At the DFT (r2SCAN) level, CaGa2Ge2 (P-3m1) shows an average imaginary part of the interband relative permittivity (800–2500 nm) of 4.8.